| formula | space group | system | functional | remark | defect formation enthalpy ΔHf [eV] |
|---|---|---|---|---|---|
| Au3Mg2Sc2Zn | P-4m2, No. 115 | neutral Au on the Zn site (AuZn), 32-atom supercell, referenced to the pure elements | HSE06 | doubtful: it includes the strain energy of another functional's geometry | -0.85 |
| Ba3Mg4Au4 | Immm | neutral Ba vacancy (14-fold site), 33-atom cell, from the pure elements | r2SCAN+SOC | doubtful: it includes the strain energy of another functional's geometry | 2.90 |
| HfMnO4 | P2/c, No. 13 | neutral O vacancy defect (VO) (next to 1 Hf and 2 Mn), 24-atom supercell, referenced to the pure elements | HSE06 | not the ground state; doubtful: it includes the strain energy of another functional's geometry | 2.23 |
| Pd2Pt4V | C2/m, No. 12 | neutral vanadium on the Pt site (next to 3 Pd, 8 Pt and 1 V), 28-atom supercell, referenced to the pure elements | MACE-MPA-0 (machine-learned potential) | - | -1.10 |
| Na2CdGeSe4 | I-4 | neutral Na vacancy (site 1 of 2), 32-atom cell, from the pure elements | MACE-MPA-0 (machine-learned potential) | - | 2.02 |
| KMgAgS2 | P2/c | neutral O interstitial, 40-atom cell, from the pure elements | r2SCAN | - | -1.00 |
| Hf4MgS8 | C2/m, No. 12 | neutral Mg on the Hf site (MgHf) (site 1 of 2), 26-atom supercell, referenced to the pure elements | PBEsol | - | 1.11 |
| CoNi3Si4 | R3, No. 146 | neutral Ni on the Si site (NiSi) (next to 2 Co, 5 Ni and 6 Si), 32-atom supercell, referenced to the pure elements | HSE06 | doubtful: it includes the strain energy of another functional's geometry | -0.55 |
| Ca8Y | I4/mmm, No. 139 | neutral Ca vacancy defect (VCa) (next to 10 Ca and 2 Y), in the calcium-rich limit, using a cell of 27 atoms | PBEsol | - | 1.28 |
| Cr2Ir | Fd-3m | neutral Ir vacancy, 24-atom cell, Ir-rich | r2SCAN | - | 3.93 |
| AuPt4Zn10 | C2/m, No. 12 | neutral Au on the Pt site (AuPt) (site 2 of 2), 45-atom supercell, referenced to the pure elements | PET-OMAD-S (machine-learned potential) | - | 0.57 |
| AlN2Y | P-4m2, No. 115 | neutral Y on the Al site (YAl), 32-atom supercell, referenced to the pure elements | LDA | doubtful: it includes the strain energy of another functional's geometry | -1.00 |
| NbS8SnW2 | P3m1, No. 156 | neutral W vacancy defect (VW) (site 2 of 2), 36-atom supercell, referenced to the pure elements | HSE06 | doubtful: it includes the strain energy of another functional's geometry | 5.55 |
| InMg5 | Cmmm, No. 65 | neutral In on the Mg site (InMg) (site 3 of 3), in the indium-rich limit, using a cell of 36 atoms | r2SCAN | - | -0.37 |
| ordered Ga1.5Al0.5NP | P1, No. 1 | neutral P vacancy defect (VP) (site 4 of 4), 32-atom supercell, referenced to the pure elements | TM | doubtful: it includes the strain energy of another functional's geometry | 2.28 |
| CoFe2NSn | P4/mmm, No. 123 | neutral N on the Sn site (NSn), 30-atom supercell, referenced to the pure elements | r2SCAN | doubtful | 1.90 |